First-principles data

Cu2Al3 in P-3m1, free-standing 0.2 nm thick (11-20) film, 1 atomic layer by PBEsol on rescaled r2SCAN geometries (remark: this method missed its lab check on elements' work functions) => work function 4.39 eV
Co in Fm3̄m, freestanding 2.94 nm thick membrane with (100) surface orientation, made, 17 atomic layers by RPBE on rescaled PBEsol geometries (remark: this method missed its lab check on elements' work functions) => work function 4.37 eV
SiTi in Pnma, free-standing [100] nanowire (d = 1.02 nm), 36 atoms per repeat, as Ti18Si18 by PBEsol on rescaled r2SCAN geometries (remark: this method missed its lab check on elements' work functions) => work function 3.99 eV
niobium (110) surface, bare before adsorption, with 6.5 × 10¹⁴ F atoms/cm² adsorbed, 0.92 nm² cell by RPBE//r2SCAN+rVV10 (remark: r2SCAN+rVV10 missed its lab check on level shifts) => work function 4.25 eV, change in work function from the unmodified surface -0.14 eV
Al₂Au in Fm3̄m, free-standing [110] nanowire (d = 0.57 nm), 6 atoms per repeat, as Al4Au2 by PBEsol on rescaled r2SCAN geometries (remark: this method missed its lab check on elements' work functions; partly reconstructed from the ideal cut; run without spin, though it may be magnetic) => work function 4.41 eV
an adlayer of CH3CH(CH2)CH3 on Al-terminated D023-ZrAl3(110), 1.47 nm² cell by rev-vdW-DF2 => work function (0.7 per nm²) 4.14 eV, mean Bader charge per adsorbate (0.7 per nm²) -0.75 e, work function (1.4 per nm²) 4.23 eV, mean Bader charge per adsorbate (1.4 per nm²) -0.72 e, work function (2.0 per nm²) 4.11 eV, mean Bader charge per adsorbate (2.0 per nm²) -0.73 e
adlayer of atomic Al on Al/Cu-terminated η2-CuAl(001) (axes b < c < a), 1.23 nm² cell by rev-vdW-DF2 => work function (12.2 per nm²) 4.27 eV, mean Bader charge per adsorbate (12.2 per nm²) 0.15 e, work function (14.6 per nm²) 4.28 eV, mean Bader charge per adsorbate (14.6 per nm²) 0.14 e, work function (17.0 per nm²) 4.21 eV, mean Bader charge per adsorbate (17.0 per nm²) 0.12 e
Ni2Al3 in P-3m1, free-standing 0.42 nm diameter [0001] nanowire, 5 atoms per repeat, as Al3Ni2 by RPBE on rescaled r2SCAN geometries (remark: this method missed its lab check on elements' work functions; run without spin, though it may be magnetic) => work function 3.95 eV
Al₃Ir in P6₃/mmc, freestanding 1.93 nm thick membrane with (0001) surface orientation, made, 15 atomic layers, both faces Al-terminated and cut 1.32 Å above the next Al/Ir layer by RPBE on rescaled r2SCAN geometries (remark: this method missed its lab check on elements' work functions) => work function 3.74 eV
adlayer of hfac on Al/Cu-terminated θ-CuAl2(101), 1.88 nm² cell, hfac: hexafluoroacetylacetonate by rev-vdW-DF2 (remark: the surface itself rearranges) => work function (0.5 per nm²) 4.76 eV, mean Bader charge per adsorbate (0.5 per nm²) -2.64 e, work function (2.1 per nm²) 5.27 eV, mean Bader charge per adsorbate (2.1 per nm²) -2.03 e, work function (2.7 per nm²) 5.43 eV
SiTa₂ in I4/mcm, freestanding 0.72 nm thick membrane with (100) surface orientation, made, 7 atomic layers, both faces Si-terminated by r²SCAN (remark: this method missed its lab check on elements' work functions) => work function 4.64 eV
Si₂Ti in Fddd, free-standing [001] nanowire (d = 0.43 nm), with a the shortest axis and c the longest, 9 atoms per repeat, as Ti3Si6 by PBEsol on rescaled r2SCAN geometries (remark: this method missed its lab check on elements' work functions; partly reconstructed from the ideal cut) => work function 4.25 eV
Al₂Pt in Fm3̄m, free-standing [100] nanowire (d = 0.58 nm), 9 atoms per repeat, as Al6Pt3 by PBEsol on rescaled r2SCAN geometries (remark: this method missed its lab check on elements' work functions; counted from a Fermi level inside its gap) => work function 4.31 eV
Al₂Sc in Fd3̄m, free-standing [110] nanowire (d = 1.19 nm), 33 atoms per repeat, as Al22Sc11 by PBEsol on rescaled r2SCAN geometries (remark: this method missed its lab check on elements' work functions) => work function 3.91 eV
silver (111) surface, bare before adsorption, with 1.2 × 10¹⁴ O atoms/cm² adsorbed, 0.86 nm² cell by rev-vdW-DF2//r2SCAN+rVV10 (remark: r2SCAN+rVV10 missed its lab check on level shifts) => work function 5.10 eV, change in work function from the unmodified surface 0.37 eV
Ru in P6₃/mmc, freestanding 2.99 nm thick membrane with (0001) surface orientation, made, 14 atomic layers, with 7.9 H atoms/nm² adsorbed in an ordered layer on the top face by PBEsol on rescaled r2SCAN geometries (remark: this method missed its lab check on elements' work functions) => work function (mean of the top and bottom faces) 5.14 eV